DFT results

LDA gives a neutral Se-on-S antisite (site 1 of 3) in Zr2S3Se (P3m1) (24-atom cell, from the pure elements) (remark: doubtful: it includes the strain energy of another functional's geometry) an energy of formation of 0.58 eV. PBEsol predicts that the (010) surface of ZrPtGe2 (Pmn21) (12.4 Å film) has a DOS near E_F (about ±0.2 eV) of 0.426 states/eV per atom. PBEsol gives monoclinic ordered Li2Si0.5Ge0.5O3 (Cm, No. 8) a bulk modulus B_0 of 77 GPa. r2SCAN+rVV10 gives a 2D sheet of trigonal SnSSe (P3m1, No. 156) (3L) (remark: doubtful) an ionization energy of 6.57 eV. PBE predicts that monoclinic ordered Mg0.5Cd0.25Zn0.25O (Cm, No. 8) has a ΔE_f of -1.89 eV atom⁻¹. LDA gives F substituting for O (site 1 of 4) in CdSn5O6 (Pmm2) (1 in 12) (remark: doubtful: it includes the strain energy of another functional's geometry) a ΔE_sub of -0.48 eV. PET-MAD-S 1.6 (machine-learned potential) predicts that In3GaAs4 (Pm) has a cell volume per atom of 27.0 A^3/atom. PBEsol predicts that the (110) surface plane of orthorhombic ordered Hf0.5Ti0.5Si2 (F222, No. 22) (film 4.3 angstroms in thickness) (remark: doubtful: it includes the strain energy of another functional's geometry) has a surface energy of 2.19 J/m^2. WC predicts that the (10-10) surface plane of w-boron nitride (film 8.8 angstroms in thickness) has a conduction band minimum below the vacuum level of 2.66 eV. In experiments on BN (cubic, F-43m), the electron affinity is -0.3 eV. PBE predicts that N substituting for O (site 3 of 4) in TiO2(B) (C2/m) (6.25% N) has a net spin magnetic moment per cell of 1 Bohr magnetons and a maximum spin magnetic moment on a single atom of 0.523 Bohr magnetons. PBE+D3(BJ) predicts that a 2D sheet of 1T-platinum(IV) selenide (P-3m1, No. 164) (3L) has a mean NN distance of 2.520 Å, a z_max − z_min of the atomic positions of 12.41 Å and a mean interlayer spacing ⟨d⟩ of 4.903 Å. WC gives a neutral germanium antisite on the platinum site (Ge(Pt)) in half-Heusler TiPtGe (F-43m, No. 216) (24-atom supercell) (remark: doubtful: the moment doesn't fit the electron count, so bands are partly filled on this k-mesh) a net spin magnetic moment per cell of 3.761 Bohr magnetons and a maximum spin magnetic moment on a single atom of 0.566 Bohr magnetons.